Relaxed structures from a DFT study of interstitial F at the Ga core of the 90° Shockley partial in GaAs (F-43m)

They can include metastable forms and reference structures, such as a clean host or a free molecule. Learned potentials proposed many of the starting structures, and made any amorphous part.

The defect in the dipole's cell (As288FGa288, charge -1), relaxed in r2SCAN:
577
Lattice="19.6274 -19.6999 0.0151 21.968 19.6999 -0.0305 0 0 16.0337" pbc="T T T"
As 20.428 -16.826 0.01
Ga 22.723 -15.998 0.008
As 15.678 -13.53 0.01
As 22.612 -13.541 0.012
Ga 18.001 -12.71 0.011
Ga 24.893 -12.683 0.005
As 17.97 -10.25 0.008
As 10.981 -10.248 0.021
As 24.877 -10.236 0.001
Ga 20.291 -9.435 0.005
As 20.326 -6.976 0.005
As 27.197 -6.981 0.004
Ga 22.643 -6.153 0.002
Ga 29.506 -6.206 0.014
Ga 8.593 -6.114 0.017
Ga 15.707 -6.141 0.001
As 8.501 -3.662 0.017
As 22.765 -3.692 -0.001
As 29.561 -3.745 0.011
Ga 3.809 -2.863 0.014
Ga 18.194 -2.867 0
As 18.538 -0.424 0
Ga 1.103 0.416 0.022
As 35.443 2.828 0.003
As 21.149 2.871 -0.001
Ga 16.632 3.743 0.004
Ga 23.475 3.71 -0.005
Ga 37.755 3.712 -0.013
As 30.602 6.109 0.03
As 16.725 6.181 0.011
As 23.583 6.165 -0.004
Ga 12.143 6.986 -0.012
Ga 19.01 6.988 0.002
Ga 25.91 6.979 0.001
Ga 32.938 6.964 -0.001
As 12.125 9.417 -0.014
As 19.022 9.436 0.001
As 25.946 9.439 -0.002
Ga 14.424 10.197 0.022
Ga 21.316 10.264 -0.006
Ga 28.271 10.264 0.011
As 21.279 12.72 -0.01
As 28.244 12.726 -0.006
Ga 16.682 13.46 -0.01
Ga 23.581 13.545 -0.012
As 23.471 16 -0.022
Ga 18.845 16.798 -0.021
As 3.444 -0.414 0.077
Ga 7.909 0.4 0.058
Ga 30.586 3.624 0.085
As 14.4 12.64 0.066
Ga 31.87 -3.018 0.214
Ga 13.898 0.632 0.271
As 32.428 -0.627 0.723
Ga 11.649 0.608 1.296
As 34.721 -0.616 1.742
Ga 12.182 -6.049 1.944
As 12.246 -3.572 1.855
As 28.791 -0.472 1.948
Ga 24.329 0.429 1.931
As 10.972 2.928 1.906
Ga 8.708 7.003 1.937
As 16.978 -16.816 2.011
Ga 19.284 -15.985 2.015
As 19.165 -13.534 2.014
As 26.044 -13.506 1.988
Ga 14.471 -12.742 2.015
Ga 21.471 -12.716 2.013
As 14.467 -10.261 2.009
As 21.438 -10.26 2.008
As 28.303 -10.261 1.989
Ga 30.613 -9.508 2
Ga 9.818 -9.384 2.03
Ga 16.803 -9.434 2.014
Ga 23.741 -9.434 2.007
As 30.601 -7.079 2.008
As 16.843 -6.968 2.019
As 23.768 -6.98 2.006
As 9.83 -6.894 2.017
Ga 19.18 -6.153 2.011
Ga 26.072 -6.17 2.004
As 5.023 -3.668 2.027
As 19.31 -3.693 2.016
As 26.165 -3.713 1.999
Ga 35.103 -3.036 2.008
Ga 21.645 -2.858 2.001
Ga 28.469 -2.931 2.011
Ga 14.69 -2.808 1.978
As 21.976 -0.409 1.983
Ga 17.503 0.41 2.031
Ga 39.269 0.431 1.972
As 4.229 2.871 2.002
As 17.721 2.867 2.005
As 24.641 2.876 1.987
Ga 34.153 3.577 2.008
Ga 20.021 3.697 2.004
Ga 27.011 3.674 1.997
Ga 6.485 3.752 1.963
Ga 13.221 3.81 1.961
As 27.09 6.143 1.999
As 34.1 6.077 1.995
As 13.269 6.232 2.006
As 20.136 6.153 2.005
Ga 29.437 6.949 2.04
Ga 15.573 6.977 2.008
Ga 22.439 6.988 2.004
As 15.578 9.416 2.024
As 22.471 9.446 2.001
As 29.463 9.435 2.014
Ga 17.866 10.235 2.006
Ga 24.784 10.274 2.001
As 17.828 12.685 2.006
As 24.759 12.734 1.996
Ga 20.112 13.522 1.996
Ga 27.078 13.573 2.002
As 20.001 15.976 1.984
Ga 22.281 16.816 1.981
As 21.954 19.273 1.985
Ga 32.888 -6.307 2.113
Ga 7.345 -2.789 2.064
As 15.214 -0.401 2.059
Ga 4.645 0.424 2.065
As 31.708 2.775 2.137
As 32.852 -3.873 2.238
As 7.027 -0.338 2.201
Ga 31.034 0.399 2.453
As 11.761 -0.362 3.629
Ga 11.199 -2.747 3.914
As 38.072 -0.43 3.914
Ga 27.647 0.408 3.903
Ga 35.69 0.416 3.879
Ga 9.861 3.8 3.924
As 9.843 6.233 3.943
As 20.432 -16.824 4.018
Ga 22.725 -15.995 4.022
As 15.672 -13.542 4.015
As 22.617 -13.544 4.015
Ga 17.996 -12.719 4.015
Ga 24.912 -12.724 4.008
As 10.982 -10.259 4.027
As 17.971 -10.261 4.013
As 24.863 -10.276 4.008
Ga 27.161 -9.484 3.998
Ga 13.307 -9.386 4.005
Ga 20.291 -9.441 4.011
As 20.328 -6.984 4.01
As 27.156 -7.046 4.005
As 13.327 -6.9 3.983
Ga 29.463 -6.331 4.01
Ga 22.641 -6.154 4.007
Ga 15.684 -6.11 4.02
Ga 8.675 -5.995 4.027
As 29.457 -3.915 4
As 36.233 -3.77 4.032
As 22.762 -3.697 4.002
As 15.783 -3.646 4.028
As 8.702 -3.49 4.031
Ga 3.782 -2.876 4.019
Ga 25.074 -2.87 3.998
Ga 18.165 -2.849 4.016
As 3.44 -0.422 4.018
As 25.348 -0.417 3.973
Ga 1.124 0.421 3.995
Ga 14.061 0.397 4.047
Ga 20.876 0.42 4.021
As 28.151 2.832 4.025
As 14.286 2.869 3.957
As 21.16 2.871 4.003
As 35.413 2.859 3.996
As 7.572 3 3.99
Ga 16.581 3.677 4.002
Ga 23.489 3.705 3.995
Ga 37.752 3.7 3.978
As 16.683 6.135 4.01
As 23.603 6.166 4
Ga 32.94 6.949 4.008
Ga 12.137 7.009 3.999
Ga 18.98 6.957 4.005
Ga 25.929 6.991 4.001
As 12.124 9.441 4.008
As 19.009 9.411 4.006
As 25.97 9.461 4.001
Ga 14.434 10.187 4.037
Ga 21.304 10.249 4.005
Ga 28.301 10.306 4.01
As 21.269 12.706 4
As 28.307 12.789 4
Ga 16.684 13.477 4.019
Ga 23.569 13.533 3.997
As 23.453 15.987 3.987
Ga 18.847 16.817 3.98
As 18.529 -0.408 4.073
Ga 30.57 3.615 4.133
As 30.596 6.101 4.073
As 14.418 12.619 4.078
Ga 31.668 -3.044 4.242
Ga 8.072 0.611 4.284
As 31.154 -0.638 4.77
Ga 10.312 0.599 5.319
As 28.852 -0.62 5.763
As 34.775 -0.479 5.928
Ga 39.247 0.42 5.929
As 10.942 2.921 5.898
As 16.955 -16.824 6.017
Ga 19.269 -15.997 6.022
As 19.155 -13.542 6.021
As 26.043 -13.504 6.026
Ga 14.507 -12.7 6.02
Ga 21.464 -12.725 6.018
As 21.43 -10.268 6.018
As 28.306 -10.263 6.003
As 14.485 -10.234 6.007
Ga 30.606 -9.479 6.028
Ga 9.818 -9.388 6.03
Ga 16.818 -9.425 6.015
Ga 23.733 -9.445 6.011
As 16.857 -6.967 6.009
As 23.755 -6.994 6.013
As 30.599 -7.049 6.035
As 9.829 -6.899 6.029
Ga 19.19 -6.152 6.013
Ga 26.058 -6.2 6.008
Ga 12.179 -6.052 6.007
As 26.126 -3.753 6.01
As 4.999 -3.697 6.015
As 19.32 -3.698 6.008
As 12.235 -3.569 6.003
Ga 28.425 -3.025 5.987
Ga 21.654 -2.864 6.009
Ga 35.076 -2.945 6.018
Ga 7.307 -2.807 6.014
As 21.992 -0.417 6.017
Ga 24.307 0.441 5.998
As 4.227 2.877 6.012
As 17.699 2.863 6.011
As 24.624 2.886 6.008
Ga 13.243 3.696 5.985
Ga 20.014 3.685 6.003
Ga 26.978 3.702 6.002
Ga 34.233 3.693 6.038
Ga 6.494 3.754 6.018
As 20.132 6.145 6.003
As 13.256 6.153 5.975
As 27.079 6.163 6.014
As 34.153 6.155 6.012
Ga 8.715 6.993 5.974
Ga 15.553 6.95 6.017
Ga 22.438 6.976 6.001
Ga 29.421 6.977 6.049
As 15.571 9.396 6.038
As 22.469 9.435 6.006
As 29.457 9.454 6.023
Ga 17.863 10.215 6.012
Ga 24.782 10.259 6.004
As 17.836 12.664 6.01
As 24.75 12.718 5.999
Ga 20.112 13.527 6.002
Ga 27.066 13.55 5.997
As 20.002 15.987 5.989
Ga 22.285 16.826 5.99
As 21.972 19.286 5.965
Ga 32.896 -6.294 6.092
Ga 14.648 -2.779 6.053
As 6.75 -0.399 6.092
Ga 4.47 0.414 6.054
Ga 17.329 0.419 6.068
As 32.865 -3.858 6.172
As 14.939 -0.332 6.196
As 31.907 2.826 6.152
Ga 32.549 0.444 6.46
As 10.195 -0.406 7.617
Ga 10.814 -2.782 7.906
As 25.508 -0.419 7.939
Ga 27.899 0.42 7.898
Ga 35.928 0.392 7.883
Ga 9.871 3.757 7.917
As 20.429 -16.825 8.028
Ga 22.724 -15.998 8.03
As 15.678 -13.53 8.028
As 22.613 -13.541 8.02
Ga 18.001 -12.71 8.029
Ga 24.894 -12.683 8.012
As 17.97 -10.25 8.025
As 10.981 -10.248 8.039
As 24.878 -10.237 8.015
Ga 13.315 -9.413 8.015
Ga 20.291 -9.435 8.023
Ga 27.182 -9.43 8.002
As 20.326 -6.976 8.023
As 27.198 -6.983 8.013
As 13.357 -6.942 7.991
Ga 22.643 -6.153 8.02
Ga 29.506 -6.207 8.04
Ga 8.594 -6.114 8.035
Ga 15.707 -6.141 8.015
As 36.225 -3.795 8.005
As 8.501 -3.662 8.034
As 15.837 -3.689 8.007
As 22.765 -3.692 8.018
As 29.561 -3.745 8.03
Ga 3.809 -2.862 8.031
Ga 18.194 -2.867 8.016
Ga 25.084 -2.861 8.01
As 18.538 -0.424 8.015
As 38.223 -0.436 7.966
Ga 1.105 0.416 8.038
Ga 20.856 0.422 7.999
As 35.443 2.828 8.021
As 7.62 2.881 7.996
As 21.148 2.871 8.01
As 28.186 2.86 7.984
As 14.343 3.01 8.036
Ga 16.624 3.738 8.012
Ga 23.474 3.71 8.009
Ga 37.755 3.712 8.006
As 30.602 6.109 8.048
As 9.844 6.2 7.973
As 16.728 6.177 8.01
As 23.583 6.165 8.015
Ga 12.144 6.993 7.963
Ga 19.012 6.987 8.007
Ga 25.91 6.979 8.019
Ga 32.938 6.963 8.017
As 12.123 9.422 8
As 19.023 9.436 8.019
As 25.946 9.439 8.015
Ga 14.425 10.198 8.044
Ga 21.316 10.264 8.01
Ga 28.271 10.264 8.027
As 21.279 12.72 8.007
As 28.245 12.727 8.011
Ga 16.683 13.461 8.008
Ga 23.581 13.545 8.004
As 23.472 16.001 7.995
Ga 18.846 16.799 7.997
As 3.446 -0.413 8.095
Ga 7.912 0.402 8.071
Ga 30.586 3.624 8.102
As 14.401 12.641 8.085
Ga 31.87 -3.018 8.232
Ga 13.896 0.627 8.28
As 32.427 -0.627 8.741
Ga 11.644 0.593 9.292
As 34.721 -0.616 9.759
As 12.242 -3.567 9.867
Ga 24.327 0.429 9.949
As 10.949 2.879 9.874
As 13.312 6.273 9.943
As 16.98 -16.815 10.029
Ga 19.286 -15.986 10.033
As 19.168 -13.533 10.029
As 26.024 -13.513 9.995
Ga 14.472 -12.741 10.033
Ga 21.475 -12.717 10.027
As 14.467 -10.26 10.026
As 21.44 -10.261 10.024
As 28.303 -10.242 9.997
Ga 30.63 -9.529 10.047
Ga 9.817 -9.383 10.047
Ga 16.803 -9.432 10.032
Ga 23.744 -9.436 10.023
As 30.605 -7.094 10.026
As 16.842 -6.965 10.036
As 23.77 -6.982 10.022
As 9.829 -6.894 10.034
Ga 19.179 -6.151 10.029
Ga 26.074 -6.174 10.018
Ga 12.18 -6.045 9.96
As 5.025 -3.666 10.043
As 19.308 -3.691 10.033
As 26.166 -3.715 10.015
Ga 35.103 -3.037 10.025
Ga 21.644 -2.856 10.018
Ga 28.47 -2.933 10.03
Ga 14.688 -2.813 9.988
As 28.791 -0.473 9.966
As 21.974 -0.408 10.001
Ga 17.501 0.412 10.045
Ga 39.271 0.432 9.989
As 4.242 2.873 10.018
As 17.726 2.868 10.012
As 24.638 2.876 10.004
Ga 34.153 3.577 10.026
Ga 6.507 3.742 9.999
Ga 20.023 3.698 10.015
Ga 27.008 3.674 10.014
As 27.089 6.143 10.017
As 34.1 6.077 10.012
As 20.128 6.154 10.019
Ga 8.668 7.029 9.951
Ga 15.596 6.998 10.004
Ga 22.432 6.988 10.02
As 15.586 9.432 10.045
As 22.471 9.447 10.017
As 29.463 9.436 10.031
Ga 17.87 10.246 10.025
Ga 24.784 10.274 10.018
As 17.832 12.693 10.023
As 24.76 12.735 10.012
Ga 20.115 13.526 10.013
Ga 27.078 13.574 10.019
As 20.004 15.98 10.001
Ga 22.283 16.819 9.998
As 21.956 19.275 10.002
Ga 32.886 -6.309 10.134
Ga 7.347 -2.785 10.082
As 15.215 -0.41 10.065
Ga 4.652 0.427 10.082
Ga 13.163 3.846 10.062
Ga 29.435 6.949 10.058
As 7.034 -0.333 10.218
As 31.707 2.775 10.155
As 32.852 -3.875 10.255
Ga 31.034 0.399 10.471
As 11.762 -0.355 11.644
Ga 11.202 -2.737 11.931
As 38.072 -0.429 11.931
Ga 27.646 0.408 11.92
Ga 35.69 0.416 11.896
F 12.061 4.651 11.929
As 20.439 -16.823 12.035
Ga 22.734 -15.998 12.039
As 15.675 -13.542 12.032
As 22.615 -13.546 12.031
Ga 17.999 -12.718 12.031
Ga 24.91 -12.726 12.024
As 10.982 -10.258 12.043
As 17.972 -10.26 12.03
As 24.865 -10.278 12.025
Ga 27.162 -9.481 12.014
Ga 13.306 -9.383 12.022
Ga 20.293 -9.442 12.028
As 20.329 -6.984 12.027
As 27.158 -7.044 12.022
As 13.325 -6.897 12
Ga 29.47 -6.339 12.027
Ga 22.642 -6.155 12.024
Ga 15.683 -6.107 12.037
Ga 8.675 -5.992 12.044
As 29.46 -3.921 12.017
As 36.233 -3.771 12.048
As 22.761 -3.698 12.019
As 15.779 -3.643 12.045
As 8.704 -3.487 12.048
Ga 3.784 -2.874 12.036
Ga 25.075 -2.873 12.015
Ga 18.161 -2.846 12.034
As 3.444 -0.42 12.034
As 25.348 -0.419 11.99
Ga 1.128 0.422 12.011
Ga 20.872 0.423 12.039
As 14.335 2.825 11.976
As 28.149 2.832 12.041
As 21.156 2.874 12.019
As 35.414 2.859 12.013
As 7.63 3.02 12.008
Ga 16.599 3.67 12.019
Ga 23.485 3.705 12.012
Ga 37.753 3.701 11.995
Ga 9.981 3.855 11.962
As 16.671 6.134 12.026
As 23.597 6.167 12.017
As 9.745 6.29 11.967
Ga 12.12 6.819 12.001
Ga 32.94 6.95 12.025
Ga 18.966 6.955 12.021
Ga 25.925 6.992 12.018
As 12.126 9.349 12.026
As 19.009 9.411 12.023
As 25.969 9.461 12.018
Ga 21.303 10.249 12.022
Ga 28.3 10.307 12.027
As 21.27 12.706 12.017
As 28.307 12.79 12.016
Ga 16.68 13.476 12.035
Ga 23.57 13.534 12.013
As 23.454 15.988 12.004
Ga 18.847 16.817 11.997
As 18.524 -0.404 12.091
Ga 14.075 0.379 12.062
Ga 30.569 3.615 12.149
As 30.596 6.101 12.09
Ga 14.401 10.174 12.053
As 14.418 12.611 12.095
Ga 31.669 -3.045 12.259
Ga 8.069 0.628 12.301
As 31.154 -0.639 12.787
Ga 10.302 0.58 13.349
As 28.851 -0.621 13.779
As 34.775 -0.48 13.944
Ga 39.248 0.42 13.945
Ga 13.205 3.723 13.938
As 16.957 -16.824 14.033
Ga 19.271 -15.997 14.037
As 19.158 -13.542 14.039
Ga 14.508 -12.699 14.036
Ga 21.468 -12.726 14.037
As 21.432 -10.269 14.035
As 14.485 -10.233 14.023
As 28.304 -10.238 14.03
Ga 30.625 -9.502 14.016
Ga 9.817 -9.387 14.047
Ga 16.818 -9.423 14.032
Ga 23.735 -9.447 14.027
As 16.856 -6.965 14.026
As 23.756 -6.995 14.03
As 9.828 -6.898 14.045
Ga 19.19 -6.152 14.029
Ga 26.06 -6.203 14.027
Ga 12.177 -6.048 14.025
As 26.127 -3.755 14.027
As 5 -3.696 14.032
As 19.318 -3.697 14.024
As 12.23 -3.565 14.025
Ga 28.426 -3.027 14.002
Ga 21.653 -2.863 14.025
Ga 35.076 -2.945 14.034
Ga 7.308 -2.804 14.03
As 21.989 -0.416 14.033
Ga 24.306 0.441 14.014
As 4.236 2.878 14.031
As 10.92 2.873 13.978
As 17.707 2.865 14.037
As 24.622 2.886 14.025
Ga 6.511 3.745 14.015
Ga 20.018 3.687 14.026
Ga 26.976 3.702 14.018
As 20.123 6.147 14.024
As 27.078 6.163 14.03
As 34.154 6.156 14.028
Ga 8.67 7.028 13.998
Ga 15.565 6.966 14.049
Ga 22.431 6.977 14.02
As 15.575 9.407 14.05
As 22.468 9.436 14.023
As 29.456 9.454 14.039
Ga 17.864 10.222 14.026
Ga 24.781 10.26 14.022
As 17.839 12.669 14.026
As 24.75 12.718 14.016
Ga 20.114 13.53 14.018
Ga 27.065 13.551 14.014
As 20.004 15.989 14.006
Ga 22.286 16.827 14.006
As 21.973 19.287 13.981
As 26.021 -13.51 14.053
As 30.603 -7.065 14.053
Ga 32.895 -6.297 14.105
Ga 14.644 -2.784 14.078
As 6.752 -0.396 14.108
Ga 4.472 0.416 14.073
Ga 17.325 0.421 14.089
Ga 34.233 3.693 14.055
As 13.286 6.18 14.057
Ga 29.42 6.977 14.065
As 32.865 -3.86 14.189
As 14.936 -0.34 14.22
As 31.907 2.826 14.168
Ga 32.549 0.444 14.477
As 10.198 -0.404 15.662
Ga 10.814 -2.781 15.938
Ga 27.899 0.42 15.913
Ga 35.928 0.392 15.899
Ga 13.315 -9.413 16.031
Ga 27.18 -9.427 16.028
As 13.357 -6.942 16.007
As 36.225 -3.796 16.021
As 15.837 -3.689 16.03
Ga 25.084 -2.862 16.026
As 25.508 -0.419 15.954
As 38.223 -0.436 15.982
Ga 20.856 0.422 16.017
As 7.615 2.879 16.021
As 28.186 2.86 15.999
As 14.353 3.005 16.008
Ga 9.863 3.758 15.962
As 9.841 6.201 15.97
